DFT results

- Sn2SiTe6 in C2/c: Boltzmann equation in r2SCAN+rVV10 fractional contribution of intermode tunnelling to κ<sub>ph</sub> at T = 300 K from the phonon Boltzmann equation in r2SCAN 17.45 %, highest-to-lowest directional ratio of lattice thermal conductivity κ<sub>l</sub> at 300 K obtained by solving the BTE with r2SCAN force constants 1.70, smallest eigenvalue of the κ<sub>L</sub> tensor at 300 K (r2SCAN-BTE) 0.40 W m⁻¹ K⁻¹, mean relative phonon linewidth at 300 K (BTE, r2SCAN) 2.44 %, r2SCAN BTE lattice thermal conductivity at 300 K, averaged over x, y and z 0.51 W m⁻¹ K⁻¹
- AgMg2InS4 in Cm: r2SCAN+rVV10 compression modulus 56 GPa